Formula  Symmetry  Case  Functional  Computed VBM–CBM gap [eV]
ordered Mg₀.₂Zn₀.₈S  R3m  (0001) biaxial strain, ε = -3%  PBE+D3  2.59